Calculated properties

Compound & Space group & System & Method & Remark & Result \\
\hline
low-density a-InGaZnO$_4$ (ρ = 5.24 g/cm³) & - & O atom (bonded to 2 In and 2 Zn; 3.01 Å from the defect) at an O vacancy with one H 3.9 Å away (charge -1; as H on metal; the missing O was bonded to 2 In and 1 Ga; the metals nearest to the vacant site are In at 1.6 Å, In at 2.0 Å, In at 2.9 Å, In at 3.5 Å and Ga at 3.5 Å) & HSE06 on r2SCAN geometries & such values missed their lab check; a learned potential made the glass; metals trap two of the electrons, and in HSE06 such forms are almost never as stable as charge +1 & ¹⁷O quadrupolar coupling constant C_Q 3.89 MHz \\
gaseous SiMe3(hfac) & - & name: (hexafluoroacetylacetonato)trimethylsilane & G0W0@ωB97X-D3(BJ)//ωB97X-D3(BJ) & - & BE of occupied level 19 (levels counted from the highest, degeneracies grouped) 17.3 eV; BE of occupied level 20 (levels counted from the highest, degeneracies grouped) 18.5 eV; BE of occupied level 21 (levels counted from the highest, degeneracies grouped) 19.8 eV \\
Ta & Im$\bar{3}$m & magnesium atoms randomly occupying tantalum lattice sites, concentration of 6.0 per 100 host sites, no thermal vibrations, isotropic average & r2SCAN + Kubo-Greenwood on PBEsol geometries & - & ρ$_0$ 31.1 μΩ-cm; residual resistivity per unit defect concentration 5.2 μΩ cm per % of sites \\
amorphous In-Ga oxide (In:Ga = 1:5) & - & Ga atom (bonded to 4 O; 3.39 Å from the defect) at an O vacancy holding two H (charge 0; as two H on metals; the missing O was bonded to 3 Ga; nearest metals Ga at 1.9 Å, Ga at 2.0 Å, Ga at 2.1 Å, Ga at 3.7 Å and Ga at 3.9 Å) & r²SCAN & such values missed their lab check; a learned potential made the glass & ⁷¹Ga QCC (C_Q) 19.7 MHz; quadrupolar asymmetry parameter η$_Q$ 0.71 \\
Cu & Fm$\bar{3}$m & (100) cleavage through a layer of interstitial N, nitrogen sheet concentration 3.92/nm², equivalent to 1 in every 4 primitive planar cells, neutral supercell, split at an interlayer distance of 1.79 Å & r²SCAN & - & energy per unit area to pull the two halves far apart without relaxation 2.582 J m-2 \\
amorphous Ga-Zn oxide (Ga:Zn = 2:1) & - & O atom (bonded to 2 Ga and 1 Zn; 3.94 Å from the defect) at an O vacancy (charge +2; the missing O was bonded to 2 Ga and 1 Zn; nearest metals Zn at 1.8 Å, Ga at 2.1 Å, Ga at 2.6 Å, Zn at 3.0 Å and Ga at 3.3 Å) & LAK on r2SCAN geometries & such values missed their lab check; a learned potential made the glass & ¹⁷O quadrupolar coupling constant C_Q 3.76 MHz \\
gaseous (tert-butyl)phosphine (PH2(tBu)) & - & C atom (bonded to 3 H and C; one of 3 alike), isolated gas-phase molecule & CCSD(T) with a fixed core hole on r2SCAN+rVV10 geometries & - & C 1s BE shift from C with 4 bonded H neighbors in CH$_4$ vapor -0.28 eV \\
atomic N adsorbed on stepped Rh(211) & - & 1.4 N atoms per nm², energetically preferred site & rev-vdW-DF2 & - & lowest of the three N normal-mode frequencies in a rigid host 462 cm^-1; second lowest of the three N normal-mode frequencies in a rigid host 513 cm^-1; wavenumber ν̃ of the highest of three localised nitrogen vibrations in a static lattice 515 cm^-1 \\